DFT results

Task: estimate the DFT-HSE06 result for N on O's site next to Ta on Hf's site in monoclinic HfO2 [P21/c] (charge +1, spin 1/2, on the O site with 3 Hf at a mean 2.08 Å, about C1 symmetry, nucleus: O with 1 Ta at 1.94 Å and 2 Hf at 2.14 to 2.22 Å, 2.66 Å from the atom with the most spin) (remark: this charge is never the stable one).
Answer: principal component of A(¹⁷O) with the smallest absolute value -4.55 MHz, oxygen-17 hyperfine interaction tensor eigenvalue with the middle absolute value -5.12 MHz, ¹⁷O HFC principal value A$_{ii}$ (greatest in magnitude) -35.1 MHz and core spin-polarisation contribution to A$_{iso}$(¹⁷O) 8.44 MHz